First-principles data

Crystal & System & Functional & Remark & Result \\
\hline
organosilicate glass (SiCOH) with one methyl group to each Si (modelled as Si22C22O33H66) & one Cl2 molecule, at one cell's bottleneck, centred 1.33 Å from the nearest atom of the undisturbed glass, closest contact Cl to H 2.53 Å, at the transition state & r2SCAN+rVV10 & the glass is a bond-switching model; for the intact gas, which may also react with the glass; a lower path may be missing & highest harmonic normal-mode frequency of the gas species with the glass network fixed 530 cm-1; 2nd highest guest harmonic frequency in the frozen-host approximation 180 cm-1; harmonic wavenumber ν̃ of the 3rd highest guest mode in a rigid glass matrix 120 cm-1; 4th highest harmonic normal-mode frequency of the gas species with the glass network fixed 110 cm-1; 5th highest harmonic normal-mode frequency of the gas species with the glass network fixed 80 cm-1 \\
amorphous TiSi2O6 network & one CH4 molecule, most favorable site in one cell, center to nearest glass atom 3.01 Å before insertion, shortest contact after insertion 2.42 Å for H–O, no thermal motion & r2SCAN+rVV10 & a learned potential made the glass & 13th highest harmonic normal-mode frequency of the gas species with the glass network fixed 110 cm-1 \\